## TlCu2SbS4 (C222)
Boltzmann equation in r2SCAN results
off-diagonal fraction κOD/κL at room temperature (BTE, r2SCAN): 25.91 %
mean relative spectral width of the phonon modes at room temperature from Boltzmann transport theory at the r²SCAN level: 4.53 %

## (001)-oriented Ra2GeO4 surface (Pnma)
r²SCAN results
ionization energy: 3.99 eV

## La2IrSi3 (P6/mmm)
r²SCAN results
formation energy: -0.99 eV per atom

## Ti4C3S (P63/mmc)
r²SCAN results
G: 166 GPa
E: 398 GPa

## orthorhombic BiSbSe3 (Pnma), carriers: electrons
PBEsol, with HSE06's band energies results
electron mobility μe along the most favorable axis, from full electron–phonon matrix elements: 83 cm² V⁻¹ s⁻¹
weighted electron mobility μ(m*_DOS/me)^(3/2): 52 cm² V⁻¹ s⁻¹
momentum relaxation time τm of electrons: 19 fs
thermopower magnitude at an electron density of 10¹⁸ cm⁻³ from the same model: 450 μV K⁻¹
acoustic phonon contribution to electron resistivity (to the nearest 5%): 5 %
DOS effective mass m*d of electrons with HSE06 band energies: 0.88 m₀

## KCaAu10 (Pmmm), (011) surface
r²SCAN results
surface energy σ: 0.78 J/m²

## PbGeSe2 (R3m)
r2SCAN+rVV10 results
magnetization M: 0.00 Bohr magnetons per atom

## Li3Hf5Co3Ni2Ge5 (C2), temperature: 600, bands: hse06, doping: 21
Boltzmann transport with scattering in proportion to the density of states (r2SCAN's bands fitted to HSE06's, with spin-orbit coupling) results
Seebeck coefficient at 600 K and an electron concentration of 10²¹ cm⁻³ with a scattering rate proportional to the density of states: -86 μV K⁻¹
Seebeck coefficient at 600 K and a hole concentration of 10²¹ cm⁻³ with a scattering rate proportional to the density of states: 138 μV K⁻¹

## CdSb-type ZnAs, temperature: 900, bands: hse06, carriers: holes, doping: 19
AMSET without the carriers' screening of phonons (r2SCAN's bands fitted to HSE06's, with spin-orbit coupling) results
AMSET-predicted Seebeck coefficient α at nh = 10¹⁹ cm⁻³ and T = 900 K: 371 μV K⁻¹
AMSET-calculated p-type power factor maximized over carrier concentration at 900 K: 32.0 μW/(cm K²)
AMSET best-axis power factor S²σ at optimal hole doping at 900 K: 39.0 μW/(cm K²)
AMSET p-type PF_best/PF_worst at 900 K and the optimal doping for the best axis: 1.6
dimensionless figure of merit at 900 K, optimized over hole concentration, for an assumed phonon thermal conductivity: 1.39

## LiTiO(AsO4) (Cmme)
HSE06+D3 results
computed VBM–CBM gap: 5.38 eV

## BiFeF6 (R3)
a learned potential, harmonic, on a structure that the potential relaxed and DFT didn't results
MLIP-predicted lowest ω_opt(Γ) (< 0 if imaginary): -35 cm^-1
MLIP highest zone-center phonon frequency without the non-analytical correction: 578 cm^-1
lowest phonon frequency at cell-doubling wavevectors from a machine-learning potential (negative if imaginary): -38 cm^-1
most negative phonon frequency (MLIP, 0 if no imaginary modes): -57 cm^-1
highest phonon wavenumber calculated with a machine-learning force field: 614 cm^-1

## Be3CrN4 (P-43m)
r²SCAN results
average LO phonon energy: 110 meV
high-frequency dielectric constant ε∞ used in the polaron model: 7.20
zero-frequency permittivity ε(0) used in polaron modelling: 17.4

## (10-14)-oriented CoGa surface (R-3m)
r²SCAN results
surface energy σ: 1.60 J/m²

## LiBi3S5 (P-1)
r²SCAN results
electronic part of the relative permittivity (εel): 10.55

## (100)-oriented rock salt GaTe surface
r2SCAN+rVV10 results
work function φ: 4.68 eV

## MgTa3O8 (Immm)
r²SCAN results
remark: the magnetic order is undecided
largest atomic magnetic moment: 0.16 μ_B
saturation magnetisation μ_0M_s: 0.08 T
modulus of the electron spin polarization P(EF): 57 %

## SnTa2O6 (C2/c)
r²SCAN results
formation energy: -2.74 eV per atom

## (130)-oriented BaPrCuS3 surface (Cmcm)
r2SCAN+rVV10 results
remark: 4f levels left out
ionization energy: 4.02 eV

## (120)-oriented Ag2PdPtS4 surface (Pbam)
r²SCAN results
remark: may be polar
surface energy σ: 0.62 J/m²

## Cu4Mn13Al11Te32 (P-4)
a learned potential, quasi-harmonic to first order, on a structure that the potential relaxed and DFT didn't results
mean linear thermal expansivity at room temperature calculated with a machine-learned force field (MLFF): 5.8 10⁻⁶/K
linear thermal expansivity α averaged over 300–1000 K with a machine-learned force field: 6.3 10⁻⁶/K
MLIP-predicted mode-averaged Gruneisen parameter at room temperature: 0.54
(∂P/∂T)_V at room temperature from a machine-learned interatomic potential: 0.70 MPa/K
MLIP-predicted coefficient of thermal expansion αa at room temperature: 8.0 10⁻⁶/K
b-axis CTE at room temperature (ML potential): 8.0 10⁻⁶/K

## fergusonite YNbO4
MPB, on r2SCAN with the gap of HSE06 results
short-wavelength limit of anomalous group-velocity dispersion in a waveguide: 569 nm

## Fe5IrB2 (Amm2), (106) surface
r²SCAN results
surface energy σ: 2.73 J/m²

## Sc4TiN5 (I4/m)
r²SCAN results
G: 179 GPa
E: 426 GPa

## TlAgBi2SnS5 (R3m)
r²SCAN results
volume: 24.9 Å³/atom